First-principles data

crystal & symmetry & case & theory & remark & result \\
\hline
dissociation of adsorbed SiHBr into SiBr* and H* on Si-terminated t-MoSi2(112) (tetragonal) & - & - & RPBE//rev-vdW-DF2 & not checked against measurements; the surface itself rearranges & reaction energy with each species adsorbed separately -0.21 eV \\
the reaction NH2NH* → NH2N* + H* on Mo(110) & - & - & harmonic transition-state theory on rev-vdW-DF2 & this method missed its lab check on barriers & log10 k_fwd (s⁻¹) at 200 °C 4.3; log10 k_fwd (s⁻¹) at 300 °C 6.0; log10 k_fwd (s⁻¹) at 400 °C 7.1; log₁₀(k_−1/s⁻¹), reverse step, per site with θ = 1 for each reacting adsorbate, T = 300 °C -1.2 \\
4H-silicon carbide & No. 186 & point defect Al_Si, 4H polytype, Si(h) site, q = -1, no phonon-carrier scattering, defect concentration 1×10²⁰ cm⁻³ & r2SCAN + T-matrix and Boltzmann transport & this method missed its lab check on dopants that give free carriers; the defect's scattering is probably a little low & κ_lat perpendicular to c at 300 K 411 W m-1 K-1; phonon thermal conductivity parallel to the c-axis at T = 300 K 339 W m-1 K-1 \\
interstitial N at the coincidence interface of Si-terminated CoSi2(111) with N-terminated wurtzite AlN(000-1) & - & one impurity atom per 1.10 nm², near-coincidence match of 9:13 surface cells, in-plane rotation 13.9°, misfit accommodated by straining AlN 0.7% and 0.7% & PBEsol & the same calculation in r2SCAN missed its lab check; an idealized interface, with no sites tried inside the AlN; the conductor would break within itself first & ΔW_sep per solute atom (Rice-Wang), solute on the CoSi2 fracture surface, negative for embrittlement 0.65 eV \\
Zr_1 on clean TiN(100) & - & - & RPBE & the same calculation in r2SCAN+rVV10 missed its lab check on barriers; the program warned about an electronic state & surface migration energy by the hopping mechanism, easiest direction 0.187 eV \\
hydroxylated α-Al2O3(0001) surface with 15.3 bridging OH groups per nm² & - & Cl atom (in Cl3Zr; bonded to Zr; accepting an H bond from O; Cl-Zr 2.46 Å) of the adsorbed product of the step O-H* + ZrCl4 → O-ZrCl3* + HCl, adsorption density 0.73 nm⁻² & PBEsol ΔSCF on r2SCAN+rVV10 geometries & its lab check passed, but had no case like this; the product may have lower forms & Cl 2p3/2 XPS peak position on a binding-energy scale zeroed at the adsorbate-free surface's vacuum level and calibrated with one measured line 202.43 eV \\
the reaction COOH* → CO2* + H* on W(110) & - & - & optB88-vdW//rev-vdW-DF2 & not checked against measurements & reaction energy with each species adsorbed separately -0.84 eV \\
amorphous mixed oxide of indium, gallium and zinc in the atomic proportions 1:3:6 & - & O atom (neighbours Zn at 1.91 Å (which has 3 O), Zn at 1.96 Å (5 O), In at 2.08 Å (4 O); 2.77 Å from the defect) at an O vacancy (charge 0; the missing O was bonded to 1 In, 1 Ga and 2 Zn; nearest metals Ga at 1.7 Å, Zn at 1.7 Å, Zn at 1.9 Å, In at 2.8 Å and Ga at 3.5 Å), broadening of 1 eV, energy axis shifted so the ZnO peak matches experiment & r2SCAN with half a core hole & such values missed their lab check; a learned potential made the glass & X-ray absorption onset E_onset at the O K edge (0.25 Mb criterion) 530.58 eV; spectral centroid Ec of the oxygen K-edge absorption in the range 528 to 548 eV 538.50 eV; energy position of peak 1 of 3 in the O K-edge X-ray absorption near-edge structure 536.4 eV; hν at the 2nd of 3 O K-edge absorption maxima 541.1 eV; O K-edge XANES peak position (peak 3 of 3) 545.3 eV \\
amorphous InGaZnO4 quenched at 270 K/ps & - & Ga atom (bonded to 4 O at 1.84 to 1.88 Å), defect-free, melt-quenched sample 1 & r2SCAN with semicore states & such values missed their lab check; a learned potential made the glass & ⁷¹Ga NMR quadrupolar coupling parameter C_Q 24.5 MHz \\
diamond (carbon) & - & Vac_C–O_C, charge -2, spin 1, about Cs symmetry, nucleus: C with 3 C at 1.49 to 1.50 Å, with the most spin & HSE06 & - & carbon-13 contact hyperfine coupling 140 MHz; ¹³C anisotropic hyperfine parameter b (A∥ = a + 2b) 29.8 MHz; Voronoi atomic spin population ρ 0.550 electrons; l = 0 projected spin population in the atom's PAW sphere 0.048 electrons; site-projected net spin of p character (PAW sphere) 0.328 electrons \\
Ti(CH3)2Cp2 adsorbed on Si-terminated TiSi(210) (axes b < c < a) & - & - & detailed balance with unit sticking on optB88-vdW//rev-vdW-DF2 & the same calculation in rev-vdW-DF2 missed its lab check on binding energies & log10 of the rate constant for desorption in s⁻¹ at 200 °C 5.7; log10 of the rate constant for desorption in s⁻¹ at 300 °C 7.8; log10 of the rate constant for desorption in s⁻¹ at 400 °C 9.2 \\
single tin atom substituted into the rhodium lattice 1.2 Å beneath the (110) face & - & - & r2SCAN+rVV10 on rescaled rev-vdW-DF2 geometries & the same calculation in rev-vdW-DF2 missed its lab check on pure metals & formation energy of substitutional Sn on the Rh site (relative to bulk solid α-Sn and Rh) -1.37 eV \\
glassy Ga2O3 & - & O atom (bonded to 3 Ga; 3.03 Å from the defect) at an O vacancy holding one H (charge +1; as H on metal; the missing O was bonded to 3 Ga; nearest metals Ga at 1.8 Å, Ga at 2.0 Å, Ga at 2.3 Å, Ga at 3.1 Å and Ga at 3.2 Å) & LAK on r2SCAN geometries & such values missed their lab check; a learned potential made the glass & ¹⁷O NMR quadrupolar coupling parameter C_Q 5.32 MHz \\
hafnium-doped zinc blende Al0.75Sc0.25N, 6.25% of cation sites, with vacancy compensation on 2.08% of cation sites & - & fully relaxed, single Al32Sc12Hf3N48 SQS & r2SCAN & not checked against measurements & unit-cell parameter a 4.540 Å \\
bulk HfF4 crystal & C2/c & etch reaction HfF4(s) + HCl(g) → HfF3Cl(g) + HF(g) & RPBE//r2SCAN+rVV10 & only r2SCAN+rVV10 has a lab check's verdict & overall reaction energy per removed atom 0.69 eV \\
gaseous Ru(OH)2 & - & name: dihydroxoruthenium & r2SCAN-D4//ωB97X-D3(BJ) & not checked against measurements & ionisation energy (vertical) 8.82 eV; vertical electron affinity (VEA) 1.30 eV; AEA 1.46 eV; first VDE of the corresponding monoanion 1.56 eV \\